perovskite-type BaTiO3 in which lanthanum replaces 1 of the barium atoms and scandium replaces 1 of the titanium atoms in 8 formula units (R3m, one SQS, σ_ij = 0) was studied in r2SCAN+rVV10 (remark: not checked against measurements), where its La effective coordination number equals 11.0, its max. La displacement from ideal site equals 0.20 Å, its average length of the bonds to titanium equals 1.950 Å, its shortest Ti–ligand distance equals 1.872 Å, its Ti effective coordination number equals 5.3 and its max. Ti displacement from ideal site equals 0.19 Å.